Calculated properties

According to r2SCAN, trigonal TlTaTi$_{8}$Si$_{2}$C$_{6}$ (space group P$\bar{3}$m1) (plane: (0 0 1), along: 1 0 0) has a τ$_{ideal}$ on (001) along [100] of 5.7 GPa and a critical shear strain γ$_{c}$ at peak stress of 5 %.